First-principles data

Formula  System  Theory  Remark  Reaction energy including product desorption, relative to the separated reactants [eV]
aminated (001) facet of monoclinic HfO$_2$ with bridge sites occupied by NH$_2$ at 3.8 groups/nm² and OH at 3.8 groups/nm²  reaction O-H* + MoO2Cl2 → O-MoO2Cl* + HCl, 1.06 nm² cell  optB88-vdW//r2SCAN+rVV10  not checked against measurements; the slab has a lower form  -0.69